r2SCAN+rVV10 run on SiI₄ adsorbate on the clean (0001) surface of ruthenium, coverage 0.99 per nm², reacted: split into Si (on Ru) and 4 × I (on Ru), 4 I-Si bonds opened finished: shortest adsorbate–surface I–Ru distance = 2.68 angstrom, shortest adsorbate–surface Si–Ru distance = 2.30 angstrom
r2SCAN+rVV10 run on EtI adsorbed on bare RuO2(110), adsorbed without dissociation, 0.85/nm² (remark: the slab's magnetism is unchecked; the slab's magnetism is probably much exaggerated) finished: shortest adsorbate–surface I–Ru distance = 2.81 angstrom, largest change in C–H bond distance upon adsorption = 0.017 angstrom, largest change in I–C bond distance upon adsorption = 0.004 angstrom, largest C-C bond length change, adsorbed minus free molecule = 0.001 angstrom